crystal  space group  system  functional  remark  result
cubic Cl1 O4 Rb1  F4̄3m  -  HSE06  -  theoretical VBM–CBM gap 7.0 eV
hexagonal Co7 Fe1  P6̄m2  +1.6% (0001) biaxial strain, out-of-plane dimension fixed  SevenNet-l3i5 (machine-learned potential)  -  strain energy E_s 5.291 meV atom⁻¹; average in-plane normal stress (+ tensile, − compressive) 5.102 GPa
B4N3P  Pmm2  +2.4% uniaxial strain along [010]  GFN1-xTB (tight binding)  -  atomic volume 7 Å3/atom
monoclinic O8 Sn3 V1  P2  -  PBE+U  -  theoretical VBM–CBM gap 1.6 eV
orthorhombic Al1 Cl8 Mg2 Tl1  Cmmm  -  PBEsol  -  atomic volume 26 Å3/atom
monoclinic Ge1 N8 Si2 Sn3  Pm  (001) biaxial strain, ε = -2%  PBE  -  conduction-band effective mass 0.24 m_0
tetragonal Ge1 O2 Pt1  P4mm  -  LDA  doubtful  hole conductivity effective mass (directional harmonic mean) 1.290 m_0
hexagonal Al1 Be1  P6̄m2  -  r2SCAN  -  atomic volume 13 Å3/atom
Mg2InGa3O8  R-3m  -  MACE-MPA-0 (machine-learned potential)  -  lowest zone-centre optic mode frequency (negative when imaginary) 100.7 cm⁻¹
orthorhombic ordered Hg₀.₅Zn₀.₅O  Cmmm  -  PBE  -  formation enthalpy -0.8 eV/atom
rhombohedral Cd1 Pb1 Se1 Te1  R3m  -  PET-OMat-S (machine-learned potential)  -  incompressibility 46 GPa
CdCl2-type nickel(II) chloride  -  under 3 GPa  PBE+D3(BJ)  -  net spin moment 0.7 μ_B/atom